| Crystal | Symmetry | System | Method | Remark | Result |
|---|---|---|---|---|---|
| hexagonal palladium silicide | - | - | PET-OMat-S (machine-learned potential) | - | lowest optical-branch frequency at the BZ center (negative for an imaginary mode) 22.81 cm^-1 |
| monoclinic Cl8Hg2PdRb2 | C2/m, no. 12 | sheared by +1.5% between the [010] and [001] axes | HSE12 | - | calculated band gap Eg 3.9 eV |
| rhombohedral ordered InAs0.8Sb0.2 | R3m, no. 160 | +1.5% [11-20] uniaxial strain, lateral dimensions fixed | PBEsol | - | lowest optical-branch frequency at the BZ center (negative for an imaginary mode) 27.18 cm^-1 |
| tetragonal Co6HfSc4Ti | I4/mmm, no. 139 | - | r2SCAN | doubtful | mass per unit volume 6.921 g cm⁻³; average nearest-neighbour interatomic distance 2.669 Å; lattice parameter a 4.403 Å; cell length c 18.81 Å; ⟨d⟩ from the Ti site to its 8 NNs 2.639 Å |
| orthorhombic AlCaZn | Imma, no. 74 | - | PET-OMAD-S (machine-learned potential) | - | ΔEf -0.3 eV/atom |
| monoclinic As2BaHfO8 | C2/m, no. 12 | P = 4 GPa | r2SCAN | doubtful: two programs disagree under PBEsol | shortest O–neighbor distance in the first coordination shell 1.654 Å |
| triclinic CuHgNaSSe3Si | P1, no. 1 | - | SevenNet-0 (machine-learned potential) | - | compression modulus 30 GPa |
| PtCu5 | P4/mmm | - | r2SCAN | - | density of electronic states g(E) within roughly 0.2 eV on either side of the Fermi level 0.320 states/eV per atom; directionally averaged bare plasma frequency 7.114 eV; basal-plane Drude plasma energy ħω_p 7.145 eV; intraband plasma frequency ωp (E ∥ c) 7.053 eV; product of resistivity and electron mean free path, averaged over directions 8.614 10⁻¹⁶ Ω m²; basal-plane resistivity scaling figure of merit (ρ0λ) 8.131 10⁻¹⁶ Ω m² |